Calculated properties

Within r²SCAN, calcium indium nitride (Ca<sub>3</sub>InN<sub>3</sub>) in Cmcm is found to have an rms displacement of N along the a axis at 298 K of 0.084 angstrom, an rms vibrational amplitude of N in the b direction at 298 K of 0.090 angstrom and a root mean square atomic displacement (N, ∥ c, 298 K) of 0.092 angstrom.

Within r²SCAN, Ni3In2Se2 in R-3m is found to have a transition temperature T<sub>c</sub> calculated with μ* set to 0.10 of 0.10 K and a transition temperature T<sub>c</sub> calculated with μ* set to 0.16 of 0.00 K.

Within r²SCAN, olivine-type Mg<sub>2</sub>SnS<sub>4</sub> (calculated at 600 K) is found to have a κ<sub>ph</sub> ∥ a of 1.1 W m⁻¹ K⁻¹, a κ<sub>ph</sub> ∥ b of 1.5 W m⁻¹ K⁻¹ and a κ<sub>L</sub>,c of 1.8 W m⁻¹ K⁻¹.

Within r²SCAN, Zn<sub>2</sub>SiO<sub>4</sub> in I-42m is found to have a phonon cut-off frequency ν<sub>max</sub> of 1000 cm^-1, a maximum ω<sub>LO</sub>(Γ) of 1000 cm^-1, a ⟨ω<sub>ph</sub>⟩ of 426 cm^-1, a Θ<sub>D</sub> from the first moment of the phonon DOS of 817 K, a maximum phonon gap of 216 cm^-1 and a phonon zero-point energy E<sub>ZP</sub> of 79.2 meV atom⁻¹. Experiment gives Zn2SiO4 (willemite, R-3) a Debye temperature of 815 K (298 K, calorimetric, effective value from heat capacity at room temperature).